Within PBEsol, RuCu3Al (I4mm) is found to have a DOS within ~0.2 eV of E_F of 0.717 states/eV per atom.
Within rVV10, C4H6Cl10Si4 (P-1) is found to have a conduction-band effective mass of 0.82 m₀.
Al7N3Sb2As2 (P1) was studied in PBEsol, where its calculated direct band gap equals 0.848 eV.
Cr3Fe (Pm-3n) was studied in PBEsol (remark: doubtful), where its ν_VRH equals 0.293, its longitudinal sound speed in the polycrystalline material equals 7.658 km/s, its S-wave velocity of the polycrystalline material equals 4.145 km/s and its θ_D from elastic constants equals 621.2 K.